Calculated properties

Formula	Space group	System	Method	CBM depth below vacuum [eV]
monoclinic Ca5AgO6 (calcium silver oxide)	C2/m	(10-1) surface plane, top layer O, then Ca5AgO4, from the bulk band edges	HSE06	3.2